Calculated properties

## zinc-blende SiGe (F-43m), interstitial Mn, an ordered alloy, charge 0, spin 3/2, about C3v symmetry, nucleus: Mn with 4 Si at 2.43 to 2.53 Å and 6 Ge at 2.77 to 2.86 Å, part of the defect and with the most spin
r²SCAN on HSE06 geometries results
remark: not checked against measurements; the ground state is unsure
quadrupole coupling eQVzz/h of ⁵⁵Mn: 24.0 MHz